Computed values

r2SCAN-D4//ωB97X-D3(BJ) gives the gas-phase dissociation Si(vinyl)F3 → Si(vinyl)F2 + F (remark: not checked against measurements) a 0 K bond dissociation energy of 6.84 eV.
B2GP-PLYP-D3(BJ)//ωB97X-D3(BJ) gives the gas-phase dissociation Si(allyl)Me3 → SiMe3 + allyl (remark: not checked against measurements) a 0 K bond dissociation energy of 3.24 eV.
r2SCAN-D4//ωB97X-D3(BJ) predicts that cleavage of the MoOCl₂(OH₂)–O bond in gas-phase MoO₂Cl₂(OH₂) (remark: not checked against measurements) has a 0 K bond dissociation energy of 5.98 eV.
ωB97M-V//ωB97X-D3(BJ) predicts that the gas-phase dissociation Si(vinyl)F3 → SiF3 + C2H3 (remark: not checked against measurements) has a 0 K bond dissociation energy of 4.69 eV.
ωB97M-V//ωB97X-D3(BJ) gives the gas-phase dissociation AlMe2(tBu) → AlMe(tBu) + CH3 (remark: not checked against measurements) a 0 K bond dissociation energy of 3.61 eV.
ωB97M-V//ωB97X-D3(BJ) gives the gas-phase dissociation SiH(OEt)3 → Si(OEt)3 + H (remark: not checked against measurements) a 0 K bond dissociation energy of 4.18 eV.
ωB97M-V//ωB97X-D3(BJ) predicts that the gas-phase dissociation GaMe2(NH2) → GaMe(NH2) + CH3 (remark: not checked against measurements) has a 0 K bond dissociation energy of 3.29 eV.
r2SCAN-D4//ωB97X-D3(BJ) gives the gas-phase dissociation CuCp(C2H4) → CuCp + C2H4 (remark: not checked against measurements) a 0 K bond dissociation energy of 2.24 eV.
r2SCAN-D4//ωB97X-D3(BJ) predicts that the loss of NH₂ from RhF(NH₂) to give RhF in the gas phase (remark: not checked against measurements; a ground state's spin is unsure; an electronic state is unsure) has a 0 K bond dissociation energy of 2.96 eV.
CCSD(T)//ωB97X-D3(BJ) gives cleavage of the Nb(O)H₂–H bond in gas-phase Nb(O)H₃ (remark: not checked against measurements; some of this molecule's thresholds have a large triples correction) a 0 K bond dissociation energy of 2.96 eV.
B2GP-PLYP-D3(BJ)//ωB97X-D3(BJ) predicts that the loss of CF₃ from CF₃SF₅ to give SF₅ in the gas phase (parent molecule: trifluoromethylsulfur pentafluoride) (remark: not checked against measurements) has a 0 K bond dissociation energy of 2.63 eV.
CCSD(T)//ωB97X-D3(BJ) gives cleavage of the SiH(NCO)–H bond in gas-phase SiH₂(NCO) (remark: not checked against measurements) a 0 K bond dissociation energy of 2.51 eV.
ωB97M-V//ωB97X-D3(BJ) gives cleavage of the SbCl–Cl bond in gas-phase SbCl₂ (remark: not checked against measurements) a 0 K bond dissociation energy of 3.23 eV.
PBE0-D3(BJ)//ωB97X-D3(BJ) gives the gas-phase dissociation SiI(NMe2) → Si(NMe2) + I (remark: not checked against measurements) a 0 K bond dissociation energy of 3.04 eV.
B2GP-PLYP-D3(BJ)//ωB97X-D3(BJ) predicts that cleavage of the Ru(CO)₄–H bond in gas-phase RuH(CO)₄ (remark: not checked against measurements) has a 0 K bond dissociation energy of 2.12 eV.
PBE0-D3(BJ)//ωB97X-D3(BJ) predicts that the gas-phase dissociation CuF(vtms) → Cu(vtms) + F (vtms: vinyltrimethylsilane) (remark: not checked against measurements) has a 0 K bond dissociation energy of 5.60 eV.
r2SCAN-D4//ωB97X-D3(BJ) gives the gas-phase dissociation ScCl2(NHMe) → ScCl(NHMe) + Cl (remark: not checked against measurements) a 0 K bond dissociation energy of 5.45 eV.
CCSD(T)//ωB97X-D3(BJ) predicts that the loss of OH from GaH(OH) to give GaH in the gas phase (remark: not checked against measurements) has a 0 K bond dissociation energy of 2.92 eV.
r2SCAN-D4//ωB97X-D3(BJ) predicts that the Co + SiCl₃ dissociation channel of the isolated Co(SiCl₃) molecule (remark: not checked against measurements) has a 0 K bond dissociation energy of 2.57 eV.
ωB97M-V//ωB97X-D3(BJ) gives the gas-phase dissociation SiCl4(NHMe2) → SiCl4 + HNMe2 (remark: not checked against measurements) a 0 K bond dissociation energy of 0.18 eV.
r2SCAN-D4//ωB97X-D3(BJ) gives cleavage of the HfCl₂(NCO)–Cl bond in gas-phase HfCl₃(NCO) (remark: not checked against measurements) a 0 K bond dissociation energy of 5.29 eV.
r2SCAN-D4//ωB97X-D3(BJ) gives the gas-phase dissociation AlMe2I → AlMeI + CH3 (remark: not checked against measurements) a 0 K bond dissociation energy of 3.20 eV.
PBE0-D3(BJ)//ωB97X-D3(BJ) gives cleavage of the PH–Br bond in gas-phase PHBr (remark: not checked against measurements) a 0 K bond dissociation energy of 2.82 eV.
B2GP-PLYP-D3(BJ)//ωB97X-D3(BJ) gives the gas-phase dissociation InMe(dmae) → In(dmae) + CH3 (dmae: 2-dimethylaminoethoxo) (remark: not checked against measurements) a 0 K bond dissociation energy of 0.66 eV.